First-principles data

r2SCAN gives Ag-site Pb (Pb_Ag) (site 1 of 2) in tetragonal Ag3 P1 Se4 (space group No. 121) (1-in-12 replacement) a lattice constant a of 6.154 Å, a lattice constant c of 10.87 Å, a mean distance from the doped site to its 4 nearest neighbours of 2.928 Å and a change in volume per atom of 2.455 %.